First-principles data

Compound & Space group & Theory & Result \\
\hline
Y$_6$AlTe$_5$ & C2/m & r²SCAN+rVV10 & nearest neighbours (Y–Al) 2.88 Å; nearest neighbours (Y–Te) 3.08 Å \\
CsYBeF$_6$ & P2$_1$/m & r²SCAN & nearest neighbours (Be–F) 1.55 Å; nearest neighbours (Y–F) 2.26 Å; nearest neighbours (Cs–F) 2.96 Å \\
LaIrPO & P4/nmm & r²SCAN & states at the Fermi level 0.26 per eV per atom \\
KRu$_4$O$_8$ & I4/m & r²SCAN & interband ε2 (3 eV) 2.7; interband ε2 (5 eV) 4.6 \\